Simulation summary

orthorhombic calcium gallium aluminum oxide Ca₂GaAlO₅ [Ima2]
functional: r2SCAN meta-GGA
static relative permittivity: 12.2

orthorhombic strontium copper fluoride Sr₂CuF₆ [Cmce]
functional: r²SCAN and HSE06
static relative permittivity: 6.4

monoclinic barium tantalum nitride Ba₂TaN₃ [C2/c]
functional: r2SCAN meta-GGA
static relative permittivity: 18.6

K2CrO4 [Pnma]
functional: r2SCAN meta-GGA
static relative permittivity: 7.1
experimental value: static permittivity 7.3 (293 K)

cubic Sc₂GeSe₄ [Fd3̄m]
functional: r²SCAN and r²SCAN+rVV10
static relative permittivity: 21.4

CuCNH2S2 [P212121]
functional: r2SCAN meta-GGA
static relative permittivity: 6.7

monoclinic lanthanum copper sulfide La₂CuS₄ [P2₁/c]
functional: r2SCAN meta-GGA
static relative permittivity: 22.6

monoclinic CuSi₂P₃ [Cc]
functional: r2SCAN meta-GGA
static relative permittivity: 14.1

double perovskite Ba₂TmRuO₆
functional: r²SCAN and HSE06
static relative permittivity: 24.2

monoclinic Ba₆TeSe₂S₃ [C2/m]
functional: r²SCAN and r²SCAN+rVV10
static relative permittivity: 12.6

tetragonal Y₂Hf₂O₅S₂ [I4/mmm]
functional: r2SCAN meta-GGA
static relative permittivity: 15.3

rhombohedral CaPtF₆ (calcium hexafluoroplatinate) [R3̄]
functional: r2SCAN meta-GGA
static relative permittivity: 4.7

tetragonal SrCuTeF [P4/nmm]
functional: r2SCAN meta-GGA
remark: has imaginary modes
static relative permittivity: 12.4

triclinic SrAg₂SnSeS₃ [P1]
functional: r²SCAN and r²SCAN+rVV10
static relative permittivity: 14.0

monoclinic ZrMo₂O₈ (zirconium molybdate) [C2/m]
functional: r²SCAN and r²SCAN+rVV10
static relative permittivity: 17.1

orthorhombic Rb₂Al₂Si₃O₁₀ [Fdd2]
functional: r2SCAN meta-GGA
static relative permittivity: 8.0

BP3N6 [P21/c]
functional: r2SCAN meta-GGA
static relative permittivity: 7.9

monoclinic strontium ruthenium oxide Sr₂Ru₃O₈ [C2/m]
functional: r²SCAN and HSE06
static relative permittivity: 12.4

hexagonal barium rhodium molybdenum oxide Ba₃Rh₂MoO₉ [P6₃/mmc]
functional: r2SCAN meta-GGA
static relative permittivity: 21.9

orthorhombic Ho(SeO₃)Cl [Pnma]
functional: r2SCAN meta-GGA
static relative permittivity: 8.3

gamma-silver iodide
functional: r²SCAN and r²SCAN+rVV10
static relative permittivity: 6.3
experimental value: static permittivity 10 (sphalerite)

orthorhombic lanthanum silver oxide LaAgO₃ [Pbcm]
functional: r2SCAN meta-GGA
static relative permittivity: 14.4

monoclinic CuCoTeO₆ [Pc]
functional: r²SCAN+U and HSE06
static relative permittivity: 12.7

rhombohedral rubidium neodymium sulfide RbNdS₂ [R3̄m]
functional: r²SCAN and r²SCAN+rVV10
static relative permittivity: 11.9

monoclinic CaCuGe₂O₆ [C2/c]
functional: r²SCAN and HSE06
static relative permittivity: 10.2

orthorhombic calcium aluminum arsenide Ca₃AlAs₃ [Pnma]
functional: r2SCAN meta-GGA
static relative permittivity: 16.5

monoclinic La₃ONS₂ [C2/m]
functional: r2SCAN meta-GGA
static relative permittivity: 17.8

IrSiS [P21]
functional: r2SCAN meta-GGA
static relative permittivity: 19.0

orthorhombic SrGa₂Se₂S₂ [Cccm]
functional: r²SCAN and r²SCAN+rVV10
static relative permittivity: 9.2

c-hafnium oxide
functional: r2SCAN meta-GGA
static relative permittivity: 34.8
experimental value: static permittivity 22 (single crystal, 298 K, stabilized with 15% yttria)

Lu2W3O12 [C2/c]
functional: r2SCAN meta-GGA
static relative permittivity: 11.4

CuAu-ordered GaAlAs₂ [P4̄m2]
functional: r2SCAN meta-GGA
static relative permittivity: 11.7